Simulation summary

Task: estimate the PET-OMat-S (machine-learned potential) result for In2Ga2B4AsP7 (P1) (P1 ordering, 17% unlike pairs) (remark: doubtful: a label or description may not fit the structure that was computed).
Answer: relative energy taking the P1 atomic ordering with 32% unlike-species pairs as zero 5.342 meV atom⁻¹